Computed values

monoclinic RbAlSe2 (No. 15) by HSE12s → median of the energy distribution of optical transitions 7.323 eV